| Crystal | Space group | System | Method | Remark | E_form [eV] |
|---|---|---|---|---|---|
| Ba3Ta2O7 | I4/mmm | neutral interstitial C atom, 24-atom cell, from the pure elements | HSE06 | doubtful: it includes the strain energy of another functional's geometry | 1.78 |
| RbCuC2 | P42/mmc | neutral C vacancy, 32-atom cell, from the pure elements | r²SCAN+D3(BJ)-ATM | - | 3.83 |
| Mg2Rh2Si | P4/mbm | neutral interstitial C atom, 40-atom cell, from the pure elements | r²SCAN | - | 1.63 |
| Hf12ZrAl3 | P4/mmm | neutral vacant Hf site (site 4 of 5), 32-atom cell, from the pure elements | r²SCAN | - | 2.49 |